## NH4InCl4 [I41/a, tetragonal]
r2SCAN+rVV10 results
energy above the ground-state hull: 8 meV atom⁻¹
cohesive energy (E_coh): 3.20 eV/atom
volumetric mass density: 2.51 g/cm^3